Computed values

Crystal, Space group, System, Method, Remark, Result
CHCC* → CCC* + H* on the Al-terminated D0₂₃ ZrAl3(110) surface, -, -, rev-vdW-DF2, not checked against measurements, reaction energy (each species adsorbed separately) -0.24 eV
Cu, Fm-3m, "Mn-P pair (Mn on Cu's site and P on Cu's site), 108-site supercell", r2SCAN, this method missed its lab check on indium's pairs in Cu and Ag, "binding energy (of the most stable configuration found, positive if they attract) 0.073 eV"
"Si nitride Si-N bond cleavage by OH⁻ (Si(NH2)2(OH)-NHSiH3 cluster, aqueous phase)", -, "6 further explicit waters, etchant at 1 mol/L, associative path", PBE0-D3(BJ)/SMD//B3LYP-D4, this method missed its lab check; the change with temperature is unreliable; ωB97M-V's Si-N barriers are far below those from measured etch rates, "log10 of the Eyring rate per bond in s⁻¹ (80 °C, 1 mol/L of etchant) 3.4"
bare W(110) surface, -, "band of the skeletal bend at C bonded to Mo and O (mixed with the skeletal bend at Mo bonded to five C and four W; 4 modes per cell) at the reacting site after the step Mo(CO)6 → Mo(CO)5* + CO*, 1.1 nm² cell", r2SCAN+rVV10, such values missed their lab check in r2SCAN+rVV10; the product may have lower forms, harmonic wavenumber of the band's lowest mode 458 cm-1; harmonic wavenumber of the band's highest mode 522 cm-1
low-density a-InGaZnO4 model with ρ = 5.53 g·cm⁻³, -, "O atom (neighbours Ga at 1.81 Å (which has 4 O), Zn at 2.11 Å (4 O), In at 2.24 Å (4 O), In at 2.49 Å (5 O); 2.14 Å from the defect) at an O vacancy (charge +2; the missing O was bonded to 2 In and 1 Ga; nearest metals In at 2.2 Å, Ga at 2.3 Å, In at 2.4 Å, In at 3.3 Å and Ga at 3.6 Å), 1 eV broadening, energy scale calibrated to ZnO's measured peak", LAK with a full core hole on r2SCAN geometries, such values missed their lab check; a learned potential made the glass, peak energy of the O K-edge absorption (5th of 5 peaks) 546.5 eV
SiO2 on Si(110), -, "Si dangling bond (backed by three Si, a centre of the Pb family) near the interface, 0.9 Å into the Si from interface 1, total charge 0, reaction: Si• + H2S → Si-SH + H", HSE06, "one path at one site in one model; the bonds that change differ from those named; the released atom ends up bonded, not free; the products have a lower arrangement; not checked against measurements", reverse barrier 0.55 eV
clean c-TaN(100) with a distorted structure, -, "surface Ta atom (bonded to 5 N, and to C of the adsorbate; 0.5 Å below the adsorbate-free surface's top heavy atom; one of 2 alike) beside intact adsorbed Ru(EtCp)2, coverage 0.65 per nm²", RPBE ΔSCF on r2SCAN+rVV10 geometries, "its lab check passed, but had no case like this; the thin slab distorts; the surface is metastable, as it has a lower form; a lower magnetic state wasn't used; partly dissociated, with a bond stretched by over 18%; the slab is probably too thin, so it may be 0.4 eV off; its calibration, in a metal, may not carry over; a bond of the surface opens", "core-level Ta 4f7/2 binding energy (from the Fermi level, calibrated to one measured line) 23.76 eV"
addition MoO2Br2(g) + H2S(g) → MoO(OH)(SH)Br2(g), -, -, ωB97M-V//ωB97X-D3(BJ), -, Eckart tunneling factor at the highest transition state (100 °C) 6.5; Eckart tunneling factor at the highest transition state (200 °C) 2.9; Eckart tunneling factor at the highest transition state (300 °C) 2; Eckart tunneling factor at the highest transition state (400 °C) 1.6
wurtzite aluminum nitride, -, "(Zn_Al–H_i) defect complex, charge -1, spin 1/2, about Cs symmetry, nucleus: N with 3 Al at 1.84 to 1.88 Å, 1 Zn at 2.04 Å and 1 H at 2.07 Å, 2.07 Å from the atom with the most spin, mean of 2 alike", r2SCAN on HSE06 geometries, this charge is never the stable one; in a test radical the isotropic part was over 25% off the all-electron value, isotropic ¹⁴N hyperfine coupling a 19.8 MHz; axial ¹⁴N hyperfine coupling b (A∥ = a + 2b) 4.64 MHz
rhombohedral yttrium oxyfluoride, -, point defect Ir_Y, HSE06, "spin-orbit coupling matters here, and is left out; less sure for a partly filled d or f shell; the host's gap may be too narrow", transition level above valence band (+2/0) 2.44 eV; transition level below conduction band (+2/0) 4.20 eV; transition level above valence band (0/-1) 3.12 eV; transition level below conduction band (0/-1) 3.52 eV; transition level above valence band (-1/-2) 3.85 eV; transition level below conduction band (-1/-2) 2.79 eV
wurtzite beryllium oxide, -, point defect Re_Be, r2SCAN, -, "distance from the Re atom to its nearest neighbour, O (charge -3) 2.00 Å; displacement of the Re atom from the lattice site (charge -3) 0.31 Å; distance from the Re atom to its nearest neighbour, O (charge -4) 1.96 Å; displacement of the Re atom from the lattice site (charge -4) 0.46 Å; distance from the Re atom to its nearest neighbour, O (charge -5) 2.00 Å; displacement of the Re atom from the lattice site (charge -5) 0.46 Å"
anatase TiO2 with 1 In for Ti and 1 Cl for O in 16 formula units, -, "lowest arrangement found, stress-free, space group Pm", PBEsol, not checked against measurements, "lowest zone-center optical phonon (48-atom cell, no LO-TO splitting) 47 cm-1; highest zone-center optical phonon (48-atom cell, no LO-TO splitting) 918 cm-1"
amorphous Ga-Zn oxide (Ga:Zn = 5:1), -, "Ga atom (neighbours O at 1.83, 1.84 and 1.91 Å; H at 1.55 Å; nearest metal Ga at 2.98 Å; 1.55 Å from the defect) at interstitial H (charge -1; as H on metal; nearest metals Ga at 1.6 Å, Zn at 2.2 Å, Zn at 2.8 Å, Ga at 2.9 Å and Ga at 3.0 Å)", r2SCAN ΔSCF, "not checked against measurements; a learned potential made the glass; usually not the lowest form at this charge; without the cell's charged background, about 0.2 eV higher per unit of positive charge", core-level Ga 2p binding-energy shift (relative to its element's mean in the defect-free film) -0.04 eV
Zn_Si point defect close to the interface of amorphous SiO2 on amorphous InGaZnO4, -, "5.7 Å into the amorphous SiO2 from interface 2, at a site bonded to 4 O", HSE06, one site in one model, "net spin moment (charge state 0) 0.00 μB; length of the Zn atom's shortest bond, to O (charge state 0) 1.750 Å; intrinsic atomic orbital (IAO) charge of the Zn atom (charge state 0) 1.50 e"
reaction Co(iPr-dad)2* → Co(CH3CH(CH3)NCHCNCH(CH3)CH3)(iPr-dad)* + H* on Co/Si-terminated CoSi(100) precovered with 5.1 Cl per nm², -, "1.56 nm² cell, iPr-dad: 1,4-diisopropyl-1,4-diazabutadiene", r2SCAN+rVV10//rev-vdW-DF2, "the same calculation in rev-vdW-DF2 missed its lab check on clean surfaces' barriers; the barrier may be far too high, as the path may not begin at the reactant's lowest pose; the energy of spin polarization is rev-vdW-DF2's; the slab's lower magnetic state isn't used; it binds differently on the clean surface", "energy of the transition state less that on the clean surface, both relative to the gas 0.15 eV"
aqueous cleavage of the Si-O bond of Si(OH)3-OB(OH)3⁻ (a cluster model of borosilicate glass) by HF with HCl, -, "3 further explicit waters, etchant at 1 mol/L, its parts already together, associative path", LC-ωPBE-D3(BJ)/SMD//B3LYP-D4, "this method missed its lab check; in ωB97M-V/SMD it lies below a neighboring minimum, so is no barrier from that side", "Gibbs energy of the second transition state relative to the separated reactants (H transfer, 25 °C) -7.2 kJ/mol; Gibbs energy of the fourth transition state relative to the separated reactants (H transfer, 25 °C) -7.8 kJ/mol"
rutile titanium dioxide, P42/mnm, "(Al_Ti–F_O) defect complex, charge -1, spin 1/2, about C1 symmetry, nucleus: O with 3 Ti at 1.88 to 2.04 Å, 2.04 Å from the atom with the most spin, mean of 2 alike", PBEsol on HSE06 geometries, -, isotropic ¹⁷O hyperfine coupling a 3.38 MHz; axial ¹⁷O hyperfine coupling b (A∥ = a + 2b) -1.55 MHz; quadrupole coupling eQVzz/h of ¹⁷O 1.03 MHz; net spin on the atom (in its Voronoi cell) 0.010 electrons
zircon (ZrSiO4), -, "point defect F_O, charge 0, spin 1/2, about Cs symmetry, nucleus: Si with 4 O at 1.63 to 1.64 Å, 3.65 Å from the atom with the most spin", PBEsol on HSE06 geometries, this charge is never the stable one, net spin on the atom (in its Voronoi cell) 0.002 electrons
cubic scandium oxide, Ia-3, "(Al_Sc–N_O) defect complex, charge +4, C1 symmetry, local vibrational mode: the 3rd highest of 6 found about its light atoms", r2SCAN, -, share of the mode's kinetic energy (on the defect's Al) 0.44; share of the mode's kinetic energy (on an O 1.74 Å from the defect's Al) 0.28; share of the mode's kinetic energy (on an O 1.75 Å from the defect's Al) 0.22; angle of the motion from a ⟨110⟩ direction (for the defect's Al) 1 degrees
α-cristobalite SiO2(101) slab bearing 4.9 single silanols (≡Si-OH) per square nanometer of surface, -, "band of the O-H stretch of OH bonded to Hf and In (mixed with the O-H stretch of OH bonded to Hf; one mode per cell) at the reacting site after the step Hf-O-H* + InMe3 → Hf-O-InMe2* + CH4 (earlier: HfCl4 binds at O-H and loses Cl as HCl, then H2O replaces the grafted group's Cl with OH, releasing HCl (three times)), 1.6 nm² cell", PBEsol, such values missed their lab check in r2SCAN+rVV10; noisy force constants; the product may have lower forms, harmonic wavenumber 3755 cm-1
aqueous [Ru(C3H4N2)2(OH)(H2O)3]²⁺, -, "octahedral, doublet, ligand bound by 2 ring N, protonated at ring N ×2; ligand, in any protonation state: pyrazole", B3LYP-D4/C-PCM with no outer waters, -, highest harmonic wavenumber 3800 cm-1
pristine Al(111), -, "surface Al atom (bonded to 9 Al, and to Al of the adsorbate; 0.1 Å above the adsorbate-free surface's top heavy atom) beside the adsorbed product of the step AlMe3 → AlMe2* + Me*, coverage 0.91 per nm²", PBEsol ΔSCF on r2SCAN+rVV10 geometries, "its lab check passed, but had no case like this; the product may have lower forms", "core-level Al 2p3/2 binding energy (from the Fermi level, calibrated to one measured line) 72.52 eV; core-level Al 2p3/2 binding-energy shift (relative to the substrate's own line) -0.12 eV"
amorphous GeSe, -, "reaction Ge-Ge + H2O → Ge-OH + H-Ge of one molecule with one Ge-Ge bond, at one 2.56 Å bond picked as typical, with the attacked Ge bonded to 1 Se and 2 Ge, and the leaving Ge to 1 Se and 3 Ge at angles of 98°, 128° and 132° to the bond", r2SCAN on r2SCAN+rVV10 geometries, "barely checked against measurements; a learned potential made the glass; probably about 0.2 eV too low, to judge by coupled cluster on molecules; the attacked bond doesn't fully break; includes a lasting rearrangement of the glass", transition-state energy (relative to the free gas and the empty glass) 1.80 eV
"Si–Si bond-breaking reaction of F⁻ with SiF3-Si(SiH3)(GeH3)2, a cluster model for SiGe, in water", -, "3 further explicit waters, etchant at 1 mol/L, associative path", ωB97M-V/SMD//B3LYP-D4, this method missed its lab check; the change with temperature is unreliable, "Gibbs energy barrier at 80 °C (largest rise from the reactants or any minimum reached first) 50.2 kJ/mol; log10 of the Eyring rate per bond in s⁻¹ (80 °C, 1 mol/L of etchant) 5.4"